First-principles data

Calculations on the (10-11) surface plane of Sn4Pt2Rh (space group R-3m) (t_film = 10.9 Å) with r²SCAN+SOC (remark: doubtful) yield a N(E) within ~0.2 eV of EF of 0.420 states/eV per atom.